Computed values

Calculations on the reaction Si-H + HBr → Si-Br + H2 of one molecule with one Si-H bond in hydrogenated amorphous SiC with 42 atomic percent hydrogen (simulated as Si40C44H60) (cleavage of one typical 1.48 Å bond between the attacked Si (bonded to 1 H, 3 C) and H (bonded to 1 Si)) with rev-vdW-DF2 on r2SCAN+rVV10 geometries (remark: barely checked against measurements; the glass is a bond-switching model; probably about 0.2 eV too low, to judge by coupled cluster on molecules) yield an energy of the transition state with respect to the separated reactants (free molecule and glass) of 1.66 eV and a reaction barrier measured from the molecule's most stable state beside the bond of 1.06 eV. With PBE0-D3(BJ) on r2SCAN+rVV10 geometries, we obtain for the reaction Sn-O + H2 → Sn-H + H-O of one molecule with one Sn-O bond in amorphous phase of SnO2 (for one 2.05 Å Sn–O bond chosen for its low-energy transition state, attacked Sn coordinated by 5 O, leaving O by 3 Sn, Sn–O–Sn angles 102° and 131° to that bond) (remark: barely checked against measurements; a learned potential made the glass; other bonds change too; probably about 0.2 eV too low, to judge by coupled cluster on molecules; the search is unsure in glasses with a metal; reducing the cations instead may be far more favourable; the H passes by way of another atom; the attacked bond doesn't fully break) an energy of the transition state with respect to the separated reactants (free molecule and glass) of 0.32 eV and a reaction barrier measured from the molecule's most stable state beside the bond of 0.17 eV. Calculations on the reaction Si-Si + HCl → Si-Cl + H-Si of one molecule with one Si-Si bond in amorphous H12Si108 (a-Si:H, 10 at.% H) (at a 2.41 Å bond chosen as representative, where the Si under attack is bound to 4 Si and the departing Si to 4 Si, the latter's back bonds at 90°, 107° and 118° to the bond) with r2SCAN on r2SCAN+rVV10 geometries (remark: barely checked against measurements; a learned potential made the glass; other bonds change too; some cells of the glass have a lower form; probably about 0.2 eV too low, to judge by coupled cluster on molecules; the highest of 2 saddles) yield an energy of the transition state with respect to the separated reactants (free molecule and glass) of 0.84 eV. Calculations on the reaction C=C + NH3 → C(NH2)-CH of one molecule with one C=C bond in hydrogenated amorphous carbon (a-C:H) with 36% H (modelled as C96H54) (at one 1.34 Å bond picked as typical, with the attacked C bonded to 1 H and 2 C, and the double bond's other C to 3 C at angles of 117° and 126° to the bond) with rev-vdW-DF2 on r2SCAN+rVV10 geometries (remark: barely checked against measurements; the glass is a bond-switching model; probably about 0.2 eV too low, to judge by coupled cluster on molecules) yield an energy of the transition state with respect to the separated reactants (free molecule and glass) of 3.20 eV and a reaction barrier measured from the molecule's most stable state beside the bond of 2.44 eV. Calculations on the reaction O-GaEt2* + O3 → O-GaEt(CH2CH2-OOOH)* (oxidant's insertion; following O-H* + GaEt3 → O-GaEt2* + C2H6; the grafted Ga is bonded to one O and one OH of the surface) on α-cristobalite SiO2(101) surface with a single-silanol density of 4.9 nm⁻² (in-plane supercell area 1.63 nm²) with r2SCAN+rVV10 (remark: not checked against measurements; a higher saddle may lie on the way; a lower path may exist; one determinant describes ozone poorly) yield a relative energy of the transition state (zero = separated reactants) of -0.22 eV and a reverse barrier height E_b,rev of 2.01 eV. With r2SCAN+rVV10, we obtain for the reaction Si-N + CH3OH → Si-OCH3 + H-N of one molecule with one Si-N bond in amorphous SiBCN network in which 8% of the atoms are hydrogen (simulation cell Si28B24N54C8H10) (minimum encountered when sampling such bonds) (remark: barely checked against measurements; the glass is a bond-switching model; this glass's gap and easiest reactions may be those of defects; probably about 0.2 eV too low, to judge by coupled cluster on molecules) an energy of the transition state with respect to the separated reactants (free molecule and glass) of -0.65 eV. With PBE0-D3(BJ) on r2SCAN+rVV10 geometries, we obtain for the reaction Zn-O + H2 → Zn-H + H-O of one molecule with one Zn-O bond in amorphous phase of Zn2SiO4 (one 3.36 Å bond, chosen for its low-lying saddle point, between the attacked Zn (bonded to 3 O) and the leaving O (bonded to 1 Si and 2 Zn, at 65°, 113° and 139° to the bond)) (remark: barely checked against measurements; a learned potential made the glass; other bonds change too; probably about 0.2 eV too low, to judge by coupled cluster on molecules; the search is unsure in glasses with a metal; reducing the cations instead may be far more favourable; the attacked bond doesn't fully break; a higher saddle may lie on the way; counted from a lower form of the glass) an energy of the transition state with respect to the separated reactants (free molecule and glass) of 0.01 eV. With r2SCAN on r2SCAN+rVV10 geometries, we obtain for the reaction Si-O + HF → Si-F + H-O of one molecule with one Si-O bond in amorphous CaMgSi2O6 (at one 1.65 Å bond picked as typical, with the attacked Si bonded to 4 O, and the leaving O to 2 Si at an angle of 121° to the bond) (remark: barely checked against measurements; a learned potential made the glass; other bonds change too; probably about 0.2 eV too low, to judge by coupled cluster on molecules; the search is unsure in glasses with a metal) an energy of the transition state with respect to the separated reactants (free molecule and glass) of 1.15 eV. With PBE0-D3(BJ) on r2SCAN+rVV10 geometries, we obtain for the reaction Nb-O + H2S → Nb-SH + H-O of one molecule with one Nb-O bond in amorphous phase of Nb2O5 (minimum encountered when sampling such bonds) (remark: barely checked against measurements; a learned potential made the glass; probably about 0.2 eV too low, to judge by coupled cluster on molecules; the search is unsure in glasses with a metal; the molecule may have easier ways to react; the attacked bond doesn't fully break; a higher saddle may lie on the way) an energy of the transition state with respect to the separated reactants (free molecule and glass) of -0.08 eV. With PBE0-D3(BJ) on r2SCAN+rVV10 geometries, we obtain for the reaction Ta-O + H2S → Ta-SH + H-O of one molecule with one Ta-O bond in amorphous phase of Ta2O5 (attack on Ta bonded to 6 O, cleaving one 1.94 Å bond to O that bridges 2 Ta at 133°, site chosen for low product energy) (remark: barely checked against measurements; a learned potential made the glass; other bonds change too; probably about 0.2 eV too low, to judge by coupled cluster on molecules; the search is unsure in glasses with a metal; the attacked bond doesn't fully break; a higher saddle may lie on the way) an energy of the transition state with respect to the separated reactants (free molecule and glass) of 3.76 eV.